First-principles data

## bare a-InGaZnO₄ surface, surface Ga atom (bonded to 3 O, and to C of the adsorbate; 1.9 Å below the adsorbate-free surface's top heavy atom) beside intact adsorbed hexafluorobutadiene, adsorbed at an areal density of 0.86/nm²
r2SCAN+rVV10 results
remark: one small patch, and a learned potential made the glass; a bond of the surface opens
shortest bond length Ga-O: 1.82 Å
longest bond length Ga-O: 1.91 Å
bond length Ga-C (to the adsorbate): 2.01 Å